Simulation summary

When the reaction Ir(CH2CHCHCH2)Cp(g) + 5/4 NH3(g) → Ir(s) + 3/4 CpH(g) + CH2CHCHCH2(g) + 5/4 HCN(g) + 3/2 H2(g) is calculated with RPBE//rev-vdW-DF2 (remark: this method missed its lab check, putting depositions too far uphill), the electronic reaction energy is 1.73 eV, the reaction free energy with each gas at 1 bar (200 °C) is -0.38 eV, the reaction free energy with each gas at 1 bar (300 °C) is -0.73 eV and the reaction free energy with each gas at 1 bar (400 °C) is -1.08 eV. We ran r2SCAN ΔSCF on r2SCAN+rVV10 geometries on an O atom (bonded to C, and to Al of the surface) of intact adsorbed COS on bare NiAl(110) (coverage 1.08 per nm²) (remark: not checked against measurements; at best metastable, as a reacted form is lower) and found that its core-level O 1s binding-energy shift (relative to O bonded to C in gaseous COS, after adding the adsorbate-free surface's work function) is -4.85 eV, its initial-state part of the O 1s shift (relative to O bonded to C in gaseous COS, after adding the adsorbate-free surface's work function) is -1.25 eV and its final-state (screening) part of the O 1s shift (relative to O bonded to C in gaseous COS, after adding the adsorbate-free surface's work function) is -3.60 eV. When the splitting of SiCl<sub>3</sub>OCH(CH<sub>3</sub>)<sub>2</sub>* into CH<sub>3</sub>CH(CH<sub>3</sub>)O* and SiCl<sub>3</sub>* on the C54-TiSi<sub>2</sub>(111) surface with silicon as the outermost layer is calculated with harmonic transition-state theory on RPBE//rev-vdW-DF2 (remark: only an estimate, as no saddle converged), the log10 of the backward rate constant in s⁻¹ (300 °C, per site at unit coverages) is -4.9 and the log10 of the reaction probability per collision from the gas (300 °C) is -26.1. We ran r²SCAN on cation-codoped polar orthorhombic ZrO<sub>2</sub> containing Mg (3.12% of cation sites) and Nb (6.25% of cation sites) (stress-free, one quasi-random Zr29Nb2MgO64 cell, single domain, axis 1 the long one and 3 along the polarization as counted from fluorite) (remark: not checked against measurements) and found that its piezoelectric constant d33 is -1.9 pm/V, its piezoelectric constant d31 is -5.5 pm/V, its piezoelectric constant d32 is -3.0 pm/V, its piezoelectric constant d15 is -4.6 pm/V, its piezoelectric constant d24 is 9.3 pm/V and its piezoelectric constant d33,f of a clamped film (along c) is -4.22 pm/V. We ran ωB97M-V/C-PCM//B3LYP-D4 on Si-O scission by H<sub>3</sub>PO<sub>4</sub>(aq) in Si(OH)<sub>3</sub>-OZr(OH)<sub>3</sub> (Zr silicate cluster) (3 further explicit waters, etchant at 1 mol/L, associative path) (remark: this method missed its lab check; the change with temperature is unreliable; the metal has fewer neighbors than in many solids, so may react far more easily than its film; the metal may hold too few waters; forms with a further bridge, which can be much lower, were left out) and found that its log10 of the Eyring rate per bond in s⁻¹ (80 °C, 1 mol/L of etchant) is 2.5 and its log10 of the Eyring rate per bond in s⁻¹ (160 °C, 1 mol/L of etchant) is 4.3. When Zn/Mo co-doped rocksalt AlN with 12.5% Zn and 4.17% Mo on the cation sites (stress-free, one quasi-random Al40Zn6Mo2N48 cell) is calculated with LDA (remark: not checked against measurements), the lattice constant a is 4.064 Å. We ran RPBE on host In-O bond close to the interface of an amorphous Al<sub>2</sub>O<sub>3</sub> film on amorphous In<sub>3</sub>GaZn<sub>2</sub>O<sub>8</sub> (3.3 Å into the amorphous In3GaZn2O8 from interface 2, total charge 0, reaction: among the atoms of In-O + HF, a step that breaks Zn-O and O-H and forms Zn-O, Zn-O and O-H) (remark: one path at one site in one model; a more direct path may be much lower; not checked against measurements) and found that its energy of the transition state relative to the neutral site alone and HF in the gas is 1.02 eV. We ran rev-vdW-DF2 with HSE06 band edges on Sr-site Ga (GaSr) in cubic O<sub>3</sub>SrTi (with the pure elements as reservoirs) (remark: not checked against measurements) and found that its formation energy with Fermi level in mid gap is 4.29 eV and its most stable charge with Fermi level in mid gap is 1 e. We ran r2SCAN-D4//ωB97X-D3(BJ) on dissociative electron attachment to gas-phase SiHBrI yielding H⁻ and SiBrI (remark: not checked against measurements) and found that its thermochemical threshold energy at 0 K is 1.57 eV. When CH2CCCHCHCH adsorbed on Rh(211) is calculated with RPBE//rev-vdW-DF2 (remark: the same calculation in rev-vdW-DF2 missed its lab check), the formation energy (against CH4(g) and H2(g)) is 7.62 eV. We ran HSE06 on r2SCAN geometries on ZnO (space group P63mc) doped with 1.2×10²¹ cm⁻³ Si (2.78% of the Zn sublattice) (periodic array of neutral dopants, at the undoped r2SCAN lattice, no spin-orbit coupling) (remark: not checked against measurements) and found that its shift of the valence band edge on doping (aligned at the host's cores) is -0.026 eV, its spectral weight kept by the valence band edge is 82 %, its share of the valence band edge on Si is 0.0 %, its shift of the conduction band edge on doping (aligned at the host's cores) is -0.321 eV, its spectral weight kept by the conduction band edge is 98 % and its share of the conduction band edge on Si is 1.0 %. When the reaction Sc(MeCp)* → Sc(cyclo[C(CH2)CHCHCHCH])* + H* on Al/Sc-terminated Al3Sc(111) is calculated with harmonic transition-state theory on rev-vdW-DF2 (remark: this method missed its lab check on barriers; the barrier may be too low, as DFT didn't follow the whole path), the log10 of the forward rate constant in s⁻¹ (200 °C) is 3.6, the log10 of the forward rate constant in s⁻¹ (300 °C) is 5.2, the log10 of the forward rate constant in s⁻¹ (400 °C) is 6.4 and the log10 of the backward rate constant in s⁻¹ (300 °C, per site at unit coverages) is 6.9. When Al-substituted rutile TiO<sub>2</sub> (16-f.u. supercell, 2 Al_Ti, 1 oxygen vacancy) (lowest arrangement found, (100) film at +2% biaxial strain, space group P1) is calculated with DD-PBE0 on r2SCAN+rVV10 geometries (remark: not checked against measurements; the rutile cell can't hold a distortion that may lower it), the calculated band gap is 3.40 eV. When OH on the 2×1 reconstructed Si(100) surface terminated by one Cl per dimer atom (coverage 0.85 per nm², intact) is calculated with r2SCAN+rVV10 (remark: at best metastable, as a reacted form is lower in r2SCAN+rVV10; a bond of the surface opens), the deformation energy of the surface is 2.39 eV, the deformation energy of the adsorbate is 0.01 eV, the interaction energy of the deformed adsorbate and surface is -5.15 eV, the nonlocal dispersion term of the adsorption energy is -0.13 eV, the zero-point energy change on adsorption is 0.13 eV and the highest harmonic wavenumber of the adsorbate is 3721 cm-1. We ran ωB97M-V//PBE0-D3(BJ) on the gas-phase reaction Si(NCO)4 + HF → SiF(NCO)3 + HNCO (remark: not checked against measurements; the barrier from the reactants' complex may be much higher) and found that its activation enthalpy at 298 K (one step, from separated reactants) is 89.7 kJ/mol, its Gibbs energy of activation at 298 K and 1 bar (one step, from separated reactants) is 136 kJ/mol, its Gibbs energy of activation at 500 K and 1 bar (one step, from separated reactants) is 167 kJ/mol and its Gibbs energy of activation at 700 K and 1 bar (one step, from separated reactants) is 198 kJ/mol. When an O atom (bonded to 3 In and 1 Zn; 3.14 Å from the defect) at an O vacancy (charge 0; the missing O was bonded to 2 In and 2 Zn; nearest metals In at 1.8 Å, In at 2.2 Å, Zn at 2.4 Å, Zn at 3.0 Å and Zn at 3.4 Å) in a-InGaZnO (In:Ga:Zn = 1:1:4) is calculated with r²SCAN (remark: not checked against measurements; a learned potential made the glass; it may ionize in a larger cell; with the core hole its sign may differ), the initial-state O 1s binding-energy shift (relative to its element's mean in the defect-free film) is -0.07 eV and the initial-state O 1s binding-energy shift (relative to the same atom without the defect) is 0.21 eV.